Calculated properties

crystal, functional, remark, result
OSiO* → SiO* + O* on Rh(111), harmonic transition-state theory on r²SCAN+rVV10//rev-vdW-DF2, the same calculation in rev-vdW-DF2 missed its lab check on barriers; the slab's lower magnetic state isn't used, "log10 of the forward rate constant in s⁻¹ (200 °C) 5.2; log10 of the forward rate constant in s⁻¹ (300 °C) 6.6; log10 of the forward rate constant in s⁻¹ (400 °C) 7.6; log10 of the backward rate constant in s⁻¹ (300 °C, per site at unit coverages) 6.3"
elementary step TiCl4(ads) + Al(ads) → TiCl3(ads) + AlCl(ads) on the Al-terminated (110) surface of Al3Ti, harmonic transition-state theory on r²SCAN+rVV10//rev-vdW-DF2, the same calculation in rev-vdW-DF2 missed its lab check on barriers, "log10 of the forward rate constant in s⁻¹ (200 °C, per site at unit coverages) 5.1; log10 of the forward rate constant in s⁻¹ (300 °C, per site at unit coverages) 6.5; log10 of the forward rate constant in s⁻¹ (400 °C, per site at unit coverages) 7.5"
Mo(HCl)NCl4* dissociation to MoNCl4* + HCl* on β-Mo2N(001) (Mo/N termination), harmonic transition-state theory on optB88-vdW//rev-vdW-DF2, "the same calculation in rev-vdW-DF2 missed its lab check on barriers; only an estimate, as no saddle converged", "log10 of the forward rate constant in s⁻¹ (200 °C) 10.5; log10 of the forward rate constant in s⁻¹ (300 °C) 10.9; log10 of the forward rate constant in s⁻¹ (400 °C) 11.3; log10 of the backward rate constant in s⁻¹ (300 °C, per site at unit coverages) 7.2"
cyclo[CCCHCHCH]* → cyclo[CCCCHCH]* + H* on Al/Ir-terminated IrAl(110), harmonic transition-state theory on RPBE//rev-vdW-DF2, -, "log10 of the forward rate constant in s⁻¹ (200 °C) -6.7; log10 of the forward rate constant in s⁻¹ (300 °C) -3.3; log10 of the forward rate constant in s⁻¹ (400 °C) -1.0; log10 of the backward rate constant in s⁻¹ (300 °C, per site at unit coverages) 8.6"